Calculated properties

crystal & space group & system & theory & remark & result \\
\hline
PdCa$_{4}$O$_{6}$ (01-12) surface & R-3c & outermost layer half a layer of Ca, subsurface O, from the bulk band edges & r²SCAN & - & ionization potential 2.81 eV \\
GaCu$_{2}$BSe$_{4}$ (101) surface & I-4 & outermost layer Cu, subsurface Se and Cu, from the bulk band edges & HSE & - & electron affinity 3.26 eV \\
Ti$_{2}$Sr$_{3}$O$_{5}$F$_{4}$ (101) surface & I4/mmm & outermost layer half a layer of Sr, subsurface O, from the bulk band edges & r²SCAN & - & ionization potential 4.60 eV \\
WBa$_{4}$N$_{4}$Cl$_{2}$ (101) surface & P2$_{1}$/m & outermost layer Cl (out of BaCl), subsurface half a layer of Ba, Ba (out of BaCl) and BaN$_{2}$Cl & r2SCAN+rVV10 & - & empty surface states below conduction bottom 0.54 eV; tensile surface stress averaged over directions 0.5 N/m \\
RhCa$_{3}$ & Cmcm & - & r2SCAN+rVV10 & - & formation energy -0.27 eV/atom \\
Li$_{4}$CaB$_{2}$O$_{6}$ & Pnnm & antisite Ca on the Li sublattice (CaLi), 4g (0.17, 0.45, 0) & r2SCAN with HSE06 band edges & - & zero phonon line (hole capture at charge 0) 5.64 eV; relaxation energy (hole capture at charge 0) 1.72 eV; mean phonon energy (hole capture at charge 0) 95 meV; lower bound on the Huang Rhys factor (hole capture at charge 0) 18.2; classical barrier to nonradiative capture (hole capture at charge 0) 2.23 eV; emission peak if radiative (hole capture at charge 0) 3.92 eV \\
4H-SiC & P6$_{3}$mc & complex of a substitutional Cl impurity at the C site and a C vacancy (ClC–VC) & r²SCAN & Cl_C–v_C(0) has rearranged away from the named sites & binding energy (positive if they attract) (Cl_C(0) + v_C(0) → Cl_C–v_C(0)) 2.95 eV \\
CuAlSeS & I212121 & (011) surface, ending in Se over Al, from the bulk band edges & r²SCAN & - & ionization potential 5.43 eV \\
WO$_{3}$ & P2$_{1}$/c & Zn interstitial (Zn$_{\mathrm{i}}$) & r2SCAN with HSE06 band edges & further charges may be stable & transition level above valence band (+2/+1) 3.02 eV; transition level below conduction band (+2/+1) 0.07 eV; transition level below conduction band (+1/0) 0.02 eV \\
Cs3SbO3 & P213 & (100) surface, ending in 2 Cs over O & r2SCAN+rVV10 & - & surface energy 0.41 J/m2 \\
Cu$_{2}$SrO$_{2}$ & I4$_{1}$/amd & substitutional F impurity at the O site (FO) & r2SCAN with HSE06 band edges & - & transition level above valence band (+1/0) 1.92 eV; transition level below conduction band (+1/0) 1.27 eV; transition level above valence band (0/-1) 2.10 eV; transition level below conduction band (0/-1) 1.09 eV \\
Pt$_{2}$LaB & P6$_{2}$22 & neutral Pt vacancy (VPt), under platinum-rich conditions & r²SCAN & - & unrelaxed formation energy 2.83 eV; change of net moment 0.0 μB \\
corundum (Al$_{2}$O$_{3}$) & - & complex of a substitutional Zn impurity at the Al site and the Cu interstitial (Zn$_{\mathrm{Al}}$–Cu$_{\mathrm{i}}$) & r²SCAN & Zn_Al–Cu_i can rearrange into a lower defect & transition level above valence band (+1/0) 2.47 eV \\
zircon-type HfSiO$_{4}$ & - & complex of a substitutional B impurity at the Si site and a substitutional N impurity at the O site (BSi–NO) & r²SCAN & - & lowest energy found relative to the nearest pair (charge -2, 3.3 Å apart) -0.25 eV; lowest energy found relative to the nearest pair (charge -2, 3.53 Å apart) -0.33 eV; lowest energy found relative to the nearest pair (charge -2, 3.99 Å apart) -0.38 eV; lowest energy found relative to the nearest pair (charge -2, 4.34 Å apart) -0.37 eV \\
ZrMg$_{4}$N$_{4}$ & P-1 & substitutional Al impurity at the Zr site (AlZr), optimal growth conditions for forming the defect & r2SCAN with HSE06 band edges & - & formation energy with Fermi level in mid gap 0.66 eV \\
Rh$_{2}$BaGe$_{4}$S$_{6}$ & Pbca & Rh vacancy (VRh) & r2SCAN with HSE06 band edges & - & transition level above valence band (-2/-3) 1.53 eV; transition level below conduction band (-2/-3) 0.53 eV \\
TiAs$_{2}$O$_{7}$ & C2/c & substitutional Nb impurity at the Ti site (NbTi) & r2SCAN with HSE06 band edges & - & transition level below conduction band (+1/0) 0.78 eV; transition level above valence band (0/-1) 3.97 eV; transition level below conduction band (0/-1) 0.61 eV \\
NaNd2IrO6 & P21/c & (010) surface, ending in O over O and Nd, from the bulk band edges & r²SCAN & 4f levels left out & electron affinity 3.98 eV \\
Ga$_{3}$CuAs$_{2}$Te$_{2}$ & P-4m2 & Cu vacancy (VCu) & HSE & - & transition level above valence band (0/-1) 0.04 eV; transition level below conduction band (0/-1) 0.90 eV \\
Mo$_{0.5}$Cr$_{0.5}$Si$_{2}$ & P6$_{2}$22 & random solid solution & r²SCAN & - & volume 12.5 Å³/atom \\
B20-type MnGe & - & dilute solid solution of selenium & r²SCAN & it replaces Ge & heat of solution at saturation 1.68 eV; change of volume 9.2 Å³ per solute atom \\
zinc-blende GaAs & F-43m & Be on Ga's site next to Ga on As's site & HSE & at or just beyond a band edge in HSE06 & transition level above valence band (-2/-3) 1.43 eV; transition level below conduction band (-2/-3) -0.08 eV \\
Bi$_{2}$O$_{3}$ & P2$_{1}$/c & H interstitial (H$_{\mathrm{i}}$), optimal growth conditions for forming the defect & r2SCAN with HSE06 band edges & - & formation energy with Fermi level at valence band top (charge +1) -1.25 eV; formation energy with Fermi level at valence band top (charge -1) 3.67 eV \\
YF3 & Pnma & Ti migration by the interstitial mechanism, orthorhombic, charge +4 & r²SCAN & - & migration barrier (along [0 1 0]) 1.43 eV; upper bound on the migration barrier (in all three dimensions) 1.72 eV \\
1T'-MoTe$_{2}$ & - & dilute solid solution of silicon & r2SCAN+rVV10 & it replaces Te & heat of solution at saturation 1.23 eV; change of volume 0.1 Å³ per solute atom \\
o-HfO$_{2}$ & Pca2$_{1}$ & complex of a substitutional Zr impurity at the Hf site and interstitial O (Zr$_{\mathrm{Hf}}$–O$_{\mathrm{i}}$) & r²SCAN & - & transition level above valence band (0/-2) 1.50 eV \\
MgCd2ZnTe4 & I-4 & F on Te's site & r2SCAN+rVV10 with HSE06 band edges & - & transition level above valence band (+1/-1) 1.30 eV; transition level below conduction band (+1/-1) 0.84 eV \\
FeBaF$_{4}$ (010) surface & Cmc2$_{1}$ & outermost layer F, subsurface F and Ba & r2SCAN+U & - & surface energy 0.38 J/m2 \\
orthorhombic W$_{2}$C & - & dilute solid solution of silicon & r²SCAN & it replaces W; with a chemical potential of 0.0 eV for the replaced atom & heat of solution from its element 2.19 eV \\
cubic Laves phase Al$_{2}$La (100) surface & - & outermost layer half a layer of La, subsurface 2 Al & r²SCAN & - & outer atoms move out from slab middle (La) -0.04 Å \\
chalcopyrite SnMgAs$_{2}$ & - & antisite Mg on the Sn sublattice (MgSn), optimal growth conditions for forming the defect & r2SCAN+rVV10 with HSE06 band edges & - & formation energy with Fermi level at valence band top (charge 0) 2.38 eV; formation energy with Fermi level at valence band top (charge -1) 2.44 eV; formation energy with Fermi level at valence band top (charge -2) 2.84 eV \\
YP$_{5}$O$_{14}$ (11-1) surface & C2/c & outermost layer O, subsurface half a layer of O, 2 O and PO, from the bulk band edges & r²SCAN & - & electron affinity 3.24 eV \\